First-principles data

Calculations on the reaction O-H* + MoO2(acac)2 → O-MoO2(acac)* + Hacac (MoO2(acac)2 = bis(acetylacetonato)dioxomolybdenum) on TiN(111) with a full monolayer of O at the next-layer N lattice sites and 1/3 ML H bonded to O (1.62 nm² slab cell, gas phase at 10 Pa) with transition-state theory on rev-vdW-DF2//r2SCAN+rVV10 (remark: this method missed its lab check on sticking probabilities; a structure isn't fully relaxed; includes a rearrangement of the surface; other bonds change too; the path was followed in a higher electronic state) yield a log10 of the net rate per site in s⁻¹, ignoring competing reactions (150 °C) of -5.4, a log10 of the net rate per site in s⁻¹, ignoring competing reactions (250 °C) of -5.1, a log10 of the net rate per site in s⁻¹, ignoring competing reactions (350 °C) of -4.8 and a log10 of the net rate per site in s⁻¹, ignoring competing reactions (450 °C) of -4.7. With transition-state theory on r2SCAN+rVV10, we obtain for the reaction Ru(EtCp)2 → C14H17Ru* + H* (by C-H scission; Ru(EtCp)2 = bis(ethylcyclopentadienyl)ruthenium) at a full inhibitor layer of isopropanol (bound by iPrOH → C3H7O* + ½ H2; 3.4 per nm²), less one molecule per cell, on pristine Cu(111) (1.48 nm² slab cell, gas phase at 10 Pa) (remark: not checked against measurements; assumes that the H is carried off; the inhibitors move aside, over an unknown barrier; with estimated vibrations) a log10 of the net rate per site in s⁻¹, ignoring competing reactions (150 °C) of -3.0, a log10 of the net rate per site in s⁻¹, ignoring competing reactions (250 °C) of -2.5 and a log10 of the net rate per site in s⁻¹, ignoring competing reactions (350 °C) of -2.2. With transition-state theory on HSE06-D3(BJ)//r2SCAN+rVV10, we obtain for the reaction O-H* + SiHCl3 → O-SiHCl2* + HCl on amorphous Al2O3 with 7.2 OH per 100 Å² of surface (1.11 nm² slab cell, gas phase at 10 Pa) (remark: r2SCAN+rVV10 missed its lab check on sticking probabilities; a lower path may exist; an adduct forms first, over the path's highest saddle; includes a surface proton's move; one patch of a glass that a learned potential made; other bonds change too; the slab has a lower form) a log10 of the net rate per site in s⁻¹, ignoring competing reactions (150 °C) of 4.1, a log10 of the net rate per site in s⁻¹, ignoring competing reactions (250 °C) of 3.5, a log10 of the net rate per site in s⁻¹, ignoring competing reactions (350 °C) of 3.0 and a log10 of the net rate per site in s⁻¹, ignoring competing reactions (450 °C) of 2.6. Calculations on the reaction [C6H5N]H* + Hf(NMe2)4 → [C6H5N]Hf(NMe2)3* + HNMe2 (Hf(NMe2)4 = tetrakis(dimethylamido)hafnium) at a full inhibitor layer of aniline (bound by aniline + OH* → C6H6N* + H2O; 3.3 per nm²), less one molecule per cell, on hexagonal-phase La2O3(0001) hydroxylated to 10.0 OH groups/nm² (1.20 nm² slab cell, gas phase at 10 Pa) with transition-state theory on r2SCAN+rVV10 (remark: not checked against measurements; the slab has a lower form; the surface has many forms, and lower ones may exist; with estimated vibrations) yield a log10 of the net rate per site in s⁻¹, ignoring competing reactions (150 °C) of -7.5, a log10 of the net rate per site in s⁻¹, ignoring competing reactions (250 °C) of -7.4 and a log10 of the net rate per site in s⁻¹, ignoring competing reactions (350 °C) of -7.3. With transition-state theory on rev-vdW-DF2//r2SCAN+rVV10, we obtain for the reaction [C5H15N2Si]* + Hf(NMe2)4 → NMe2* + [C5H15N2Si]Hf(NMe2)3* (Hf(NMe2)4 = tetrakis(dimethylamido)hafnium) at a full inhibitor layer of tris(dimethylamino)(methyl)silane (bound by SiMe(NMe2)3 → SiC5H15N2* + C2H6N*; 1.3 per nm²) on bare W(110) (1.48 nm² cell, gas at 10 Pa) (remark: not checked against measurements; from a constrained structure, not a true saddle; the final products' energy is unknown; with estimated vibrations) a log10 of the net rate per site in s⁻¹, ignoring competing reactions (150 °C) of -42.6, a log10 of the net rate per site in s⁻¹, ignoring competing reactions (250 °C) of -35.8 and a log10 of the net rate per site in s⁻¹, ignoring competing reactions (350 °C) of -31.1. With transition-state theory on rev-vdW-DF2//r2SCAN+rVV10, we obtain for the reaction [C5HF6O2]* + HfCl4 → Cl* + [C5HF6O2]HfCl3* at a full inhibitor layer of hexafluoroacetylacetone (enol) (bound by Hhfac + OH* → C5HO2F6* + H2O; 2.5 per nm²), less one molecule per cell, on amorphous HfO2 with 6.7 OH per 100 Å² of surface (1.19 nm² slab cell, gas phase at 10 Pa) (remark: not checked against measurements; a lower path may exist; from a constrained structure, not a true saddle; in the adsorbed product the ligand only bridges to the surface; one patch of a glass that a learned potential made; the product can fall back, so it assumes a further step that takes 1 s; the reference layer relaxed to a lower form; the top may be a constrained point on the way into the layer; the top of the way in, as none of the reaction's own was located; with estimated vibrations) a log10 of the net rate per site in s⁻¹, ignoring competing reactions (150 °C) of -3.7, a log10 of the net rate per site in s⁻¹, ignoring competing reactions (250 °C) of -5.5 and a log10 of the net rate per site in s⁻¹, ignoring competing reactions (350 °C) of -6.8. Calculations on the reaction O-H* + Ru(tmm)(CO)3 → O-Ru(CO)3(tmm·H)* (Ru(tmm)(CO)3 = tricarbonyl(trimethylenemethane)ruthenium) at a full inhibitor layer of (3-aminopropyl)triethoxysilane (bound by APTES + H* → SiC7H18NO2* + C2H6O; 0.7 per nm²) on methylated amorphous SiO2 as a model for SiOCH, with 2.8 Si–CH3 nm⁻² and 1.4 OH nm⁻² (1.45 nm² slab cell, gas phase at 10 Pa) with transition-state theory on optB88-vdW//r2SCAN+rVV10 (remark: not checked against measurements; one patch of a glass that a learned potential made; the product can fall back, so it assumes a further step that takes 1 s; the slab may have a lower form; with estimated vibrations) yield a log10 of the net rate per site in s⁻¹, ignoring competing reactions (150 °C) of -10.6, a log10 of the net rate per site in s⁻¹, ignoring competing reactions (250 °C) of -11.2 and a log10 of the net rate per site in s⁻¹, ignoring competing reactions (350 °C) of -11.6. Calculations on the reaction RuCp2 → Ru(C5H5)* + C5H5* (RuCp2 = bis(cyclopentadienyl)ruthenium) on molybdenum (110) surface with an ordered (2×1) oxygen adlayer in three-fold hollows at half-monolayer coverage (1.12 nm² slab cell, gas phase at 10 Pa) with transition-state theory on r2SCAN+rVV10 (remark: this method missed its lab check on sticking probabilities; a higher saddle may lie on the way; the product can fall back, so it assumes a further step that takes 1 s; with estimated vibrations) yield a log10 of the net rate per site in s⁻¹, ignoring competing reactions (150 °C) of -3.8, a log10 of the net rate per site in s⁻¹, ignoring competing reactions (250 °C) of -3.1, a log10 of the net rate per site in s⁻¹, ignoring competing reactions (350 °C) of -3.5 and a log10 of the net rate per site in s⁻¹, ignoring competing reactions (450 °C) of -4.8. Calculations on the reaction O-[C4H12NSi]* + MoCl5 → O-MoCl4* + [C4H12NSi]Cl at a full inhibitor layer of bis(dimethylamino)dimethylsilane (bound by SiMe2(NMe2)2 + H* → SiC4H12N* + C2H7N; 2.0 per nm²) on β-Si3N4(0001) surface with OH and NH densities of 6.0 and 6.0 nm⁻², respectively (1.50 nm² slab cell, gas phase at 10 Pa) with transition-state theory on rev-vdW-DF2//r2SCAN+rVV10 (remark: not checked against measurements; an unconfirmed saddle; the separated products may be too high; the slab has a lower form; with estimated vibrations) yield a log10 of the net rate per site in s⁻¹, ignoring competing reactions (250 °C) of -31.0, a log10 of the net rate per site in s⁻¹, ignoring competing reactions (400 °C) of -24.2 and a log10 of the net rate per site in s⁻¹, ignoring competing reactions (550 °C) of -19.9. With transition-state theory on optB88-vdW//r2SCAN+rVV10, we obtain for the reaction Ru(acac)2(CO)2 → Ru(acac)(CO)2* + acac* (Ru(acac)2(CO)2 = bis(acetylacetonato)dicarbonylruthenium) on native oxide of Co metal (wurtzite CoO(0001) model, 5.7 bridging OH groups per nm²) (1.40 nm² slab cell, gas phase at 10 Pa) (remark: r2SCAN+rVV10 missed its lab check on sticking probabilities; a lower path may exist; a lower, reacted state exists; the product can fall back, so it assumes a further step that takes 1 s; this method nearly closes the oxide's gap) a log10 of the net rate per site in s⁻¹, ignoring competing reactions (150 °C) of -5.2, a log10 of the net rate per site in s⁻¹, ignoring competing reactions (250 °C) of -4.9, a log10 of the net rate per site in s⁻¹, ignoring competing reactions (350 °C) of -5.6 and a log10 of the net rate per site in s⁻¹, ignoring competing reactions (450 °C) of -7.0. With transition-state theory on optB88-vdW//r2SCAN+rVV10, we obtain for the reaction Si(OH)(OtBu)3 → C12H27O4Si* + H* (by O-H scission; Si(OH)(OtBu)3 = tris(tert-butoxy)(hydroxy)silane) at a full inhibitor layer of (dimethylamino)trimethylsilane (bound by SiMe3(NMe2) → SiC5H14N* + ½ H2; 1.9 per nm²), less one molecule per cell, on pristine Ru(0001) (1.57 nm² slab cell, gas phase at 10 Pa) (remark: not checked against measurements; an unconfirmed saddle; assumes that the H is carried off; with estimated vibrations) a log10 of the net rate per site in s⁻¹, ignoring competing reactions (150 °C) of 4.2, a log10 of the net rate per site in s⁻¹, ignoring competing reactions (250 °C) of 4.2 and a log10 of the net rate per site in s⁻¹, ignoring competing reactions (350 °C) of 4.1. With transition-state theory on optB88-vdW//r2SCAN+rVV10, we obtain for the reaction HfCl4 → HfCl3* + Cl* at a full inhibitor layer of pyridine (bound by pyridine → C5H4N* + ½ H2; 5.2 per nm²) on bare cubic TaN(100), distorted (1.54 nm² slab cell, gas phase at 10 Pa) (remark: not checked against measurements; from a constrained structure, not a true saddle; its electronic state is in doubt; the ideal slab's distortion is peculiar to this cell; the product can fall back, so it assumes a further step that takes 1 s; the reference layer relaxed to a lower form; the top may be a constrained point on the way into the layer; with estimated vibrations) a log10 of the net rate per site in s⁻¹, ignoring competing reactions (150 °C) of -32.5, a log10 of the net rate per site in s⁻¹, ignoring competing reactions (250 °C) of -29.0 and a log10 of the net rate per site in s⁻¹, ignoring competing reactions (350 °C) of -26.6. With transition-state theory on rev-vdW-DF2//r2SCAN+rVV10, we obtain for the reaction MoO2Cl2 → MoO2Cl* + Cl* at a full inhibitor layer of butanethiol (bound by BuSH → C4H9S* + ½ H2; 7.0 per nm²), less one molecule per cell, on pristine Rh(111) (0.99 nm² slab cell, gas phase at 10 Pa) (remark: not checked against measurements; its electronic state is in doubt; r2SCAN+rVV10's magnetism here may be an artefact; the product can fall back, so it assumes a further step that takes 1 s; the reference layer relaxed to a lower form; with estimated vibrations) a log10 of the net rate per site in s⁻¹, ignoring competing reactions (250 °C) of -25.9, a log10 of the net rate per site in s⁻¹, ignoring competing reactions (400 °C) of -23.1 and a log10 of the net rate per site in s⁻¹, ignoring competing reactions (550 °C) of -21.3. Calculations on the reaction Ge-H* + Ru(dmbd)(CO)3 → Ge-Ru(CO)3(dmbd·H)* (Ru(dmbd)(CO)3 = tricarbonyl(2,3-dimethylbutadiene)ruthenium) on Si0.5Ge0.5(100)-(2×1):H (1 H per dimer atom) (1.22 nm² slab cell, gas phase at 10 Pa) with transition-state theory on optB88-vdW//r2SCAN+rVV10 (remark: r2SCAN+rVV10 missed its lab check on sticking probabilities; one random arrangement of the alloy; the product can fall back, so it assumes a further step that takes 1 s; the saddle may be that of another motion) yield a log10 of the net rate per site in s⁻¹, ignoring competing reactions (150 °C) of -8.9, a log10 of the net rate per site in s⁻¹, ignoring competing reactions (250 °C) of -9.2, a log10 of the net rate per site in s⁻¹, ignoring competing reactions (350 °C) of -9.9 and a log10 of the net rate per site in s⁻¹, ignoring competing reactions (450 °C) of -10.4. With transition-state theory on HSE06-D3(BJ)//r2SCAN+rVV10, we obtain for the reaction MoCl5 → MoCl4* + Cl* at a full inhibitor layer of acetic acid (bound by AcOH + OH* → C2H3O2* + H2O; 4.1 per nm²), less one molecule per cell, on amorphous MoO3 with 4.1 OH per nm² (a model of molybdenum's native oxide) (1.46 nm² cell, gas at 10 Pa) (remark: not checked against measurements; a product has no bond to the surface, and might desorb; a structure isn't fully relaxed; from a constrained structure, not a true saddle; its electronic state is in doubt; may be too low, as electrons probably enter the slab's coarsely sampled conduction band; one patch of a glass that a learned potential made; the product can fall back, so it assumes a further step that takes 1 s; the reference layer relaxed to a lower form; with estimated vibrations) a log10 of the net rate per site in s⁻¹, ignoring competing reactions (250 °C) of -2.7, a log10 of the net rate per site in s⁻¹, ignoring competing reactions (400 °C) of -5.2 and a log10 of the net rate per site in s⁻¹, ignoring competing reactions (550 °C) of -6.7. With transition-state theory on rev-vdW-DF2//r2SCAN+rVV10, we obtain for the reaction Mo(CO)6 → Mo(CO)5* + CO on H–Si(110) (every top-layer Si singly H-terminated) (1.25 nm² slab cell, gas phase at 10 Pa) (remark: this method missed its lab check on sticking probabilities) a log10 of the net rate per site in s⁻¹, ignoring competing reactions (150 °C) of -14.5, a log10 of the net rate per site in s⁻¹, ignoring competing reactions (250 °C) of -11.6, a log10 of the net rate per site in s⁻¹, ignoring competing reactions (350 °C) of -9.6 and a log10 of the net rate per site in s⁻¹, ignoring competing reactions (450 °C) of -8.2. Calculations on the reaction Ru(dmpd)2 → Ru(dmpd)* + dmpd* (Ru(dmpd)2 = bis(2,4-dimethylpentadienyl)ruthenium) on pristine Pt(111) (1.07 nm² slab cell, gas phase at 10 Pa) with transition-state theory on optB88-vdW//r2SCAN+rVV10 (remark: r2SCAN+rVV10 missed its lab check on sticking probabilities; a higher saddle may lie on the way; an unconfirmed saddle; crowded by its periodic images; its electronic state is in doubt; the adsorbed molecule has a nearly broken bond; with estimated vibrations) yield a log10 of the net rate per site in s⁻¹, ignoring competing reactions (150 °C) of -2.8, a log10 of the net rate per site in s⁻¹, ignoring competing reactions (250 °C) of 0.3, a log10 of the net rate per site in s⁻¹, ignoring competing reactions (350 °C) of 2.5 and a log10 of the net rate per site in s⁻¹, ignoring competing reactions (450 °C) of 3.7.